Simulation summary

gaseous TiCl4(AsH3), name: (arsine)tetrachlorotitanium / binary-encounter-Bethe (BEB) theory on G0W0 levels//ωB97X-D3(BJ) (remark: not checked against measurements) / k<sub>iz</sub> (Maxwellian, T<sub>e</sub> = 2 eV): 4.7e-16 m³/s / k<sub>iz</sub> (Maxwellian, T<sub>e</sub> = 3 eV): 4.5e-15 m³/s / k<sub>iz</sub> (Maxwellian, T<sub>e</sub> = 5 eV): 3.1e-14 m³/s / k<sub>iz</sub> (Maxwellian, T<sub>e</sub> = 10 eV): 1.6e-13 m³/s
a-In-Zn-O (cation ratio In:Zn = 1:2), O atom (bonded to 2 In and 2 Zn; 3.48 Å from the defect) at an O vacancy (charge +2; the missing O was bonded to 1 In and 3 Zn; nearest metals Zn at 1.9 Å, Zn at 2.3 Å, In at 2.3 Å, Zn at 2.6 Å and Zn at 2.9 Å) / DFT (r2SCAN) (remark: not checked against measurements; a learned potential made the glass; without the cell's charged background, about 0.2 eV higher per unit of positive charge; with the core hole its sign may differ) / initial-state O 1s core-level shift (CLS) from the mean O binding energy in the defect-free film: 0.24 eV / O 1s BE shift (initial state only, same atom, defective minus pristine): 0.08 eV
GaN(10-10) surface with every topmost Ga capped by one NH<sub>2</sub> and every topmost N by one H, Cl atom (bonded to Hf; accepting an H bond from N; one of 2 alike) of intact adsorbed HfCl4, adsorbed at an areal density of 1.01/nm² / HSE06 ΔSCF on r2SCAN+rVV10 geometries (remark: its lab check passed, but had no case like this) / Cl 2p3/2 core ionization energy (relative to the vacuum level of the surface with no adsorbate, calibrated using one experimental peak): 202.74 eV
ideal, defect-free bcc Mo, tension normal to (431) at 0 K, lateral lattice fixed, no shear, smallest cell so no slip is possible, tensile stress positive / DFT (PBEsol) / axial stress at an applied strain of 0%: -0.2 GPa / axial stress at an applied strain of 3%: 11.8 GPa / axial stress at an applied strain of 6%: 21.2 GPa / axial stress at an applied strain of 9%: 28.5 GPa / axial stress at an applied strain of 12%: 34.3 GPa / axial stress at an applied strain of 15%: 38.3 GPa